## K4OsO4 in No. 12
DFT (r2SCAN) results
m*_DOS (electrons): 9.3 mₑ
effective conduction band density of states (300 K): 7.1e+20 cm⁻³
separation between the lowest conduction band and the next one of the same spin: 0.56 eV
valence-band hole effective mass: 36 mₑ
valence band DOS mass: 17 mₑ
effective DOS N_v (T = 300 K): 1.7e+21 cm⁻³

## C11H12O2 in No. 2
r²SCAN+rVV10 shifted to the HSE06 gap results
direct absorption onset at α = 1 μm⁻¹: 4.20 eV
calculated excess of the optical onset over the energy gap: 0.09 eV
direct absorption onset at α = 10 μm⁻¹: 4.51 eV
α at 589 nm (direct transitions only): 0.00 per μm
ideal solar cell efficiency η (thickness L = 0.5 μm, direct absorption): 0.0 %